First-principles data

- Mg1 Se2 Zn1 [P-4m2], Ar interstitial (Ar_i), an ordered alloy: HSE06 minimum Ar–Zn interatomic distance in charge state +2 2.74 Å, minimum Ar–Mg interatomic distance in charge state 0 2.52 Å